First-principles data

hexagonal lanthanum sesquioxide, Sr_La–Hᵢ center, charge state 0, C1 symmetry by r2SCAN → length of the defect's H-O bond 0.972 angstrom, H···O distance from the defect H atom to the nearest acceptor it points toward 2.035 angstrom, net spin magnetic moment 0 μ_B